Simulation summary

Formula  Case  Functional  Remark  Standard Gibbs energy change at 25 °C [kJ/mol]
the aqueous conversion of [Cu(NO3)(OH)(H2O)3] (square pyramidal, doublet, ligand bound by 1 O) to [Cu(NO3)(OH)(H2O)2] (square planar, doublet, ligand bound by 1 O)  balanced by liquid water; ligand, in any protonation state: nitrate  ωB97M-V/SMD//B3LYP-D4 with no outer waters  not checked against measurements  4.6
aqueous conversion of [NbOF2(OH)2(H2O)]⁻ (distorted octahedral, singlet) to [NbOF2(OH)2]⁻ (square pyramidal, singlet)  liquid water as the balancing species  ωB97M-V/SMD//B3LYP-D4 with no outer waters  not checked against measurements  2.6
the aqueous conversion of [Ni(C2H7NO)2(H2O)2]²⁺ (octahedral, triplet, ligand bound by 2 alcohol OH and 2 amine N, protonated at coordinated alcohol O ×2) to [Ni(C2H7NO)2(H2O)3]²⁺ (octahedral, triplet, ligand bound by 1 alcohol OH and 2 amine N, protonated at alcohol O and coordinated alcohol O)  balanced by liquid water; ligand, in any protonation state: ethanolamine  ωB97M-V/SMD//B3LYP-D4 with 12 explicit outer waters and a learned potential's vibrations  not checked against measurements; unsure by about 10 kJ/mol  11.0
aqueous conversion of [Hg(NH2OH)(H2O)5]²⁺ (distorted octahedral, singlet, ligand bound by 1 amine N, protonated at O on N) to [Hg(NH2OH)(H2O)4]²⁺ (trigonal bipyramidal, singlet, ligand bound by 1 amine N, protonated at O on N)  balanced by liquid water; ligand, in any protonation state: hydroxylamine  PBE0-D3(BJ)/SMD//B3LYP-D4 with no outer waters  not checked against measurements  6.4
the aqueous conversion of [MnCl(OH)(H2O)4] (octahedral, sextet) to [MnCl(OH)(H2O)3] (trigonal bipyramidal, sextet)  balanced by liquid water  PBE0-D3(BJ)/SMD//B3LYP-D4 with no outer waters  not checked against measurements; a structure keeps a stray imaginary mode  -17.3
aqueous conversion of [Ga(C2H4NO2)(H2O)4]²⁺ (octahedral, singlet, ligand bound by 1 amine N and 1 carboxyl O) to [Ga(C2H5NO2)(OH)(H2O)3]²⁺ (octahedral, singlet, ligand bound by 1 amine N and 1 carboxyl O, protonated at carboxyl O)  balanced by liquid water; ligand, in any protonation state: glycinate  r²SCAN-D4/SMD//B3LYP-D4 with no outer waters  not checked against measurements  21.9
aqueous conversion of [YCl2(H2O)6]⁺ (dodecahedral, singlet) to [YCl2(H2O)4]⁺ (octahedral, singlet)  liquid water as the balancing species  LC-ωPBE-D3(BJ)/SMD//B3LYP-D4 with no outer waters  not checked against measurements  4.2
aqueous conversion of [NbF4(OH)(H2O)] (distorted octahedral, singlet) to [NbF4(OH)(H2O)2] (pentagonal bipyramidal, singlet)  liquid water as the balancing species  LC-ωPBE-D3(BJ)/SMD//B3LYP-D4 with no outer waters  not checked against measurements  30.8
the aqueous conversion of [Zn(C3H6NO2)(H2O)4]⁺ (octahedral, singlet, ligand bound by 1 amine N and 1 carboxyl O) to [Zn(C3H6NO2)(H2O)3]⁺ (trigonal bipyramidal, singlet, ligand bound by 1 amine N and 1 carboxyl O)  balanced by liquid water; ligand, in any protonation state: L-alaninate  r²SCAN-D4/SMD//B3LYP-D4 with no outer waters  not checked against measurements  7.5
the aqueous conversion of [Ge(C2H3O2)(C2H4O2)(OH)3] (trigonal bipyramidal, singlet, ligand bound by 2 carboxyl O, protonated at carboxyl O) to [Ge(C2H3O2)2(OH)2] (octahedral, singlet, ligand bound by 4 carboxyl O)  balanced by liquid water; ligand, in any protonation state: acetate  ωB97M-V/SMD//B3LYP-D4 with no outer waters  not checked against measurements  4.8
aqueous conversion of [Mg(NH3)(H2O)5]²⁺ (octahedral, singlet) to [Mg(NH3)(H2O)4]²⁺ (trigonal bipyramidal, singlet)  liquid water as the balancing species  PBE0-D3(BJ)/SMD//B3LYP-D4 with no outer waters  not checked against measurements  14.5
aqueous conversion of [Mn(NH2OH)(H2O)5]²⁺ (octahedral, sextet, ligand bound by 1 O on N, protonated at amine N) to [Mn(NH2OH)(H2O)5]²⁺ (octahedral, sextet, ligand bound by 1 amine N, protonated at O on N)  ligand, in any protonation state: hydroxylamine  ωB97M-V/SMD//B3LYP-D4 with 12 explicit outer waters and a learned potential's vibrations  not checked against measurements; unsure by about 10 kJ/mol  11.0
aqueous conversion of [Sn(C6H5N3)(H2O)3]²⁺ (distorted seesaw, singlet, ligand bound by 1 ring N, protonated at ring N) to [Sn(C6H5N3)(H2O)4]²⁺ (square pyramidal, singlet, ligand bound by 1 ring N, protonated at ring N)  balanced by liquid water; ligand, in any protonation state: benzotriazole  LC-ωPBE-D3(BJ)/SMD//B3LYP-D4 with no outer waters  not checked against measurements  20.0
the aqueous conversion of [Ge(C2H4NO2)(OH)3(H2O)] (distorted octahedral, singlet, ligand bound by 1 amine N and 1 carboxyl O) to [Ge(C2H5NO2)(OH)4] (trigonal bipyramidal, singlet, ligand bound by 1 carboxyl O, protonated at amine N)  balanced by liquid water; ligand, in any protonation state: glycinate  ωB97M-V/SMD//B3LYP-D4 with no outer waters  not checked against measurements  3.7
aqueous conversion of [TiOF2(OH)2]²⁻ (distorted square pyramidal, singlet) to [TiF2(OH)4]²⁻ (octahedral, singlet)  liquid water as the balancing species  ωB97M-V/SMD//B3LYP-D4 with no outer waters  not checked against measurements  18.8
the aqueous conversion of [Sc(HO2)(H2O)5]²⁺ (distorted pentagonal bipyramidal, singlet, ligand bound by 1 O and 1 OH, protonated at coordinated O) to [Sc(HO2)(H2O)6]²⁺ (dodecahedral, singlet, ligand bound by 1 O and 1 OH, protonated at coordinated O)  balanced by liquid water; ligand, in any protonation state: peroxide  ωB97M-V/SMD//B3LYP-D4 with no outer waters  not checked against measurements  13.5
the aqueous conversion of [Ru(NH2OH)(OH)(H2O)4]²⁺ (octahedral, doublet, ligand bound by 1 amine N, protonated at O on N) to [Ru(NH2OH)(OH)(H2O)4]²⁺ (octahedral, doublet, ligand bound by 1 O on N, protonated at amine N)  ligand, in any protonation state: hydroxylamine  r²SCAN-D4/SMD//B3LYP-D4 with no outer waters  not checked against measurements  2.7
the aqueous conversion of [Ti(C6H4O2)(OH)2(H2O)2] (distorted octahedral, singlet, ligand bound by 2 phenolic O) to [Ti(C6H4O2)(OH)2(H2O)] (trigonal bipyramidal, singlet, ligand bound by 2 phenolic O)  balanced by liquid water; ligand, in any protonation state: catecholate  r²SCAN-D4/SMD//B3LYP-D4 with no outer waters  not checked against measurements  7.8
aqueous conversion of [Zn(SO4)(OH)(H2O)4]⁻ (octahedral, singlet, ligand bound by 1 sulfuryl O) to [Zn(SO4)(OH)(H2O)2]⁻ (tetrahedral, singlet, ligand bound by 1 sulfuryl O)  balanced by liquid water; ligand, in any protonation state: sulfate  r²SCAN-D4/SMD//B3LYP-D4 with no outer waters  not checked against measurements  -11.6
aqueous conversion of [Zn(C2H3O2)(OH)(H2O)3] (trigonal bipyramidal, singlet, ligand bound by 1 carboxyl O) to [Zn(C2H3O2)(OH)(H2O)4] (octahedral, singlet, ligand bound by 1 carboxyl O)  balanced by liquid water; ligand, in any protonation state: acetate  ωB97M-V/SMD//B3LYP-D4 with 12 explicit outer waters and a learned potential's vibrations  not checked against measurements; unsure by about 10 kJ/mol  8.0
aqueous conversion of [Bi(H2O2)(OH)(H2O)4]²⁺ (distorted pentagonal pyramidal, singlet, ligand bound by 1 OH, protonated at O and coordinated O) to [Bi(HO2)(H2O)5]²⁺ (pentagonal pyramidal, singlet, ligand bound by 1 O, protonated at O)  balanced by liquid water; ligand, in any protonation state: peroxide  r²SCAN-D4/SMD//B3LYP-D4 with no outer waters  not checked against measurements  -3.1
aqueous conversion of [VOCl2(OH)(H2O)]⁻ (distorted trigonal bipyramidal, doublet) to [VOCl2(OH)]⁻ (tetrahedral, doublet)  liquid water as the balancing species  PBE0-D3(BJ)/SMD//B3LYP-D4 with no outer waters  not checked against measurements  12.1
formation of trigonal-bipyramidal [Sc(OH)2(H2O)3]⁺(aq) from octahedral [Sc(OH)2(H2O)4]⁺(aq) (both singlets)  liquid water as the balancing species  LC-ωPBE-D3(BJ)/SMD//B3LYP-D4 with no outer waters  not checked against measurements; a structure keeps a stray imaginary mode  8.7
aqueous conversion of [La(NH2OH)(H2O)7]³⁺ (dodecahedral, singlet, ligand bound by 1 O on N, protonated at amine N) to [La(NH2OH)(H2O)7]³⁺ (square antiprismatic, singlet, ligand bound by 1 amine N, protonated at O on N)  ligand, in any protonation state: hydroxylamine  r²SCAN-D4/SMD//B3LYP-D4 with no outer waters  not checked against measurements  13.9
aqueous conversion of [In(C3H6NO2)(H2O)4]²⁺ (octahedral, singlet, ligand bound by 1 amine N and 1 carboxyl O) to [In(C3H7NO2)(OH)(H2O)5]²⁺ (pentagonal bipyramidal, singlet, ligand bound by 1 carboxyl O, protonated at amine N)  balanced by liquid water; ligand, in any protonation state: L-alaninate  LC-ωPBE-D3(BJ)/SMD//B3LYP-D4 with no outer waters  not checked against measurements  39.7
aqueous conversion of [Hg(NH3)3(H2O)2]²⁺ (trigonal bipyramidal, singlet) to [Hg(NH3)3]²⁺ (T-shaped, singlet)  liquid water as the balancing species  ωB97M-V/SMD//B3LYP-D4 with no outer waters  not checked against measurements  -4.8
aqueous conversion of [InF(H2O)5]²⁺ (octahedral, singlet) to [InF(H2O)7]²⁺ (square antiprismatic, singlet)  liquid water as the balancing species  ωB97M-V/SMD//B3LYP-D4 with 12 explicit outer waters and a learned potential's vibrations  not checked against measurements; unsure by about 10 kJ/mol  41.0
the aqueous conversion of [Al(C2H5O7P2)(H2O)4] (octahedral, singlet, ligand bound by 2 phosphoryl O, protonated at alcohol O and phosphoryl O) to [Al(C2H6O7P2)(OH)(H2O)3] (octahedral, singlet, ligand bound by 2 phosphoryl O, protonated at alcohol O and phosphoryl O ×2)  balanced by liquid water; ligand, in any protonation state: 1-hydroxyethane-1,1-diphosphonate  PBE0-D3(BJ)/SMD//B3LYP-D4 with no outer waters  not checked against measurements  5.8
aqueous conversion of [In(C2H7NO)(OH)(H2O)3]²⁺ (distorted octahedral, singlet, ligand bound by 1 alcohol OH and 1 amine N, protonated at coordinated alcohol O) to [In(C2H7NO)(OH)(H2O)4]²⁺ (octahedral, singlet, ligand bound by 1 amine N, protonated at alcohol O)  balanced by liquid water; ligand, in any protonation state: ethanolamine  ωB97M-V/SMD//B3LYP-D4 with no outer waters  not checked against measurements  15.1
aqueous conversion of [CeF4(H2O)2]⁻ (distorted octahedral, doublet) to [CeF4(H2O)]⁻ (trigonal bipyramidal, doublet)  liquid water as the balancing species  LC-ωPBE-D3(BJ)/SMD//B3LYP-D4 with no outer waters  not checked against measurements  -12.4
the aqueous conversion of [Ce(HO2)(OH)(H2O)5]⁺ (distorted dodecahedral, doublet, ligand bound by 1 O and 1 OH, protonated at coordinated O) to [Ce(HO2)(OH)(H2O)4]⁺ (pentagonal bipyramidal, doublet, ligand bound by 1 O and 1 OH, protonated at coordinated O)  balanced by liquid water; ligand, in any protonation state: peroxide  r²SCAN-D4/SMD//B3LYP-D4 with no outer waters  not checked against measurements; Ce's f orbital was held fixed, which can move it by several kJ/mol  -2.9
aqueous conversion of [Fe(C2H8NO)2(OH)2(H2O)2]³⁺ (octahedral, sextet, ligand bound by 2 alcohol OH, protonated at amine N ×2 and coordinated alcohol O ×2) to [Fe(C2H7NO)(C2H8NO)(OH)(H2O)3]³⁺ (octahedral, sextet, ligand bound by 1 alcohol O and 1 alcohol OH, protonated at amine N ×2 and coordinated alcohol O)  balanced by liquid water; ligand, in any protonation state: ethanolamine  LC-ωPBE-D3(BJ)/SMD//B3LYP-D4 with no outer waters  not checked against measurements  -3.2